Calculated properties

r2SCAN+rVV10 with HSE06 band edges run on MgSb2O6(001)/Ba4As2O(001) interface finished: ΔEv (MgSb2O6 relative to Ba4As2O) = -3.29 eV, ΔEc (MgSb2O6 relative to Ba4As2O) = -1.15 eV
r2SCAN+rVV10 with HSE06 band edges run on trigonal Si3N4(10-10)/Rb2O(110) interface finished: ΔEv (Si3N4 relative to Rb2O) = -0.474 eV, ΔEc (Si3N4 relative to Rb2O) = 2.92 eV
r2SCAN+rVV10 with HSE06 band edges run on cubic ZrO2(111)/WS2(0001) interface finished: ΔEv (ZrO2 relative to WS2) = -2.23 eV, ΔEc (ZrO2 relative to WS2) = 1.26 eV
r2SCAN+rVV10 with HSE06 band edges run on I41/a CaZnF4(001) on Fm-3m MgS(100) finished: ΔEv (CaZnF4 relative to MgS) = -3.31 eV, ΔEc (CaZnF4 relative to MgS) = 0.675 eV
r2SCAN+rVV10 with HSE06 band edges run on P41212 SiO2(001) on C2/c Ta2O5(110), fit 2 finished: ΔEv (SiO2 relative to Ta2O5) = -1.04 eV, ΔEc (SiO2 relative to Ta2O5) = 1.83 eV; vs experiment: the interface of SiO2 with Ta2O5: conduction band offset = 3.1 eV (in size, film)
r2SCAN+rVV10 with HSE06 band edges run on SrCl2(111)/Mg2NF(100) interface finished: ΔEv (SrCl2 relative to Mg2NF) = -2.68 eV, ΔEc (SrCl2 relative to Mg2NF) = 0.292 eV
r2SCAN+rVV10 with HSE06 band edges run on tetragonal BaTiO3(110)/BeS(110) interface finished: ΔEv (BaTiO3 relative to BeS) = -1.77 eV, ΔEc (BaTiO3 relative to BeS) = -2.56 eV
r2SCAN+rVV10 with HSE06 band edges run on P63mc ZnO(10-10) on Pn-3m Ag2O(100) finished: ΔEv (ZnO relative to Ag2O) = -0.399 eV, ΔEc (ZnO relative to Ag2O) = 1.09 eV
r2SCAN+rVV10 with HSE06 band edges run on Fmmm Rb2P3(111) on Pa-3 RuSe2(100) finished: ΔEv (Rb2P3 relative to RuSe2) = 1.19 eV, ΔEc (Rb2P3 relative to RuSe2) = 1.32 eV
r2SCAN+rVV10 with HSE06 band edges run on tetragonal GeO2(100)/ThOS(001) interface finished: ΔEv (GeO2 relative to ThOS) = -2.57 eV, ΔEc (GeO2 relative to ThOS) = -0.669 eV
r2SCAN+rVV10 with HSE06 band edges run on RuSb2(110)/AlInP2(112) [zincblende (110)] interface finished: ΔEv (RuSb2 relative to AlInP2) = 0.354 eV, ΔEc (RuSb2 relative to AlInP2) = -1.31 eV
r2SCAN+rVV10 with HSE06 band edges run on CaO(100)/AlGaAs2(100) [zincblende (110)] interface finished: ΔEv (CaO relative to AlGaAs2) = -2.79 eV, ΔEc (CaO relative to AlGaAs2) = 0.774 eV